Calculated properties

PBEsol run on strontium oxide (SrO3) (space group Aea2), (100) facet, thickness t = 14.7 Å finished: IP = 4.07 eV
HSE06 run on antifluorite Rb2O(110) slab, thickness t = 4.7 Å finished: avg. NN distance rNN = 2.657 Å, film thickness (nucleus to nucleus) = 2.544 Å, smallest interatomic separation = 2.657 Å
PET-MAD-S 1.6 (machine-learned potential) run on TaNb2Mo2W (space group C2/m) finished: shear modulus (VRH average) = 63.30 GPa, E_Hill = 168.1 GPa, maximum phonon frequency at Γ (simulation cell) = 216.2 cm^-1, energy of mixing ΔE_mix (reference states: TaNb2Mo3 and TaNb2W3, both in space group P2/m) = 3.067 meV per atom, isotropic Poisson ratio (VRH) = 0.327, polycrystalline longitudinal sound velocity = 4.492 km s⁻¹
MS-B86bl run on rutile VO2 (space group P42/mnm) finished: DOS near EF (about ±0.4 eV) = 0.441 states/eV per atom, spin polarisation near the Fermi level = 99.55 %, maximum local spin moment = 1.124 μ_B
r²SCAN run on blue gold (In2Au), titanium on the indium site (Ti_In), dopant: Ti, 12.5% finished: DOS near EF (about ±0.4 eV) = 0.475 states/eV per atom, spin polarisation near the Fermi level = 19.53 %, total spin moment ms of the cell = 0.941 μ_B, maximum local spin moment = 0.775 μ_B
SevenNet-l3i5 (machine-learned potential) run on silver zinc aluminum selenide (AgZn2AlSe4) (space group I-42m) finished: lowest zone-centre optic mode frequency (negative when imaginary) = 44.65 cm^-1
r²SCAN run on Si2CGe (space group Pmc21), neutral silicon vacancy (V_Si) (site 4 of 4), 32-atom supercell finished: maximum change in position of a host atom = 0.431 Å
r²SCAN run on barium nickel silicide (BaNiSi) (space group Cmce), (001) facet, thickness t = 3.8 Å finished: IP = 4.34 eV
r²SCAN run on chalcopyrite ZnSiAs2 (space group I-42d) (remark: doubtful) finished: effective mass of electrons = 0.35 m_e
Stillinger-Weber (force field) run on Zn8Hg2S2Te3Se5 (space group C2) finished: shear modulus (VRH average) = 28.96 GPa, E_Hill = 76.35 GPa, maximum phonon frequency at Γ (simulation cell) = 416.6 cm^-1, energy of mixing ΔE_mix (reference states: HgZn4SSe4 and HgZn4STe4, both in space group I-4m2) = 10.02 meV per atom, isotropic Poisson ratio (VRH) = 0.318, polycrystalline longitudinal sound velocity = 4.292 km s⁻¹
PBEsol+DMFT run on CuBC4N4 (space group P-43m), chromium on the copper site (Cr_Cu), sublattice concentration 1/4 finished: largest persistent d-electron local moment in the paramagnet = 4.538 μ_B, largest unscreened (instantaneous) d-shell local moment = 4.591 μ_B
WC run on gold indium antimonide (AuInSb) (space group F-43m), (110) facet, thickness t = 11.8 Å finished: work function Φ = 4.33 eV
PBEsol run on Zr5Fe4Rh (space group P4/mmm), (110) surface, 4.5 Å film finished: surface energy γ = 1.88 J/m²
HSE06 run on Sr2PdPt3Sb4 (space group P-4m2), neutral Sb-on-Sr antisite, 30-atom cell, from the pure elements (remark: doubtful: it includes the strain energy of another functional's geometry) finished: formation enthalpy = 2.81 eV
PBEsol+DMFT run on Mo2V2S3Te5 (space group P3m1), neutral Mo vacancy (site 1 of 2), 36-atom cell finished: largest persistent d-electron local moment in the paramagnet = 0.836 μ_B, largest unscreened (instantaneous) d-shell local moment = 2.056 μ_B
PBEsol run on Sc12TiIn3 intermetallic (space group P4/mmm), aluminum on the indium site (Al_In) (site 1 of 2), sublattice concentration 1/6 finished: substitutional energy = 0.21 eV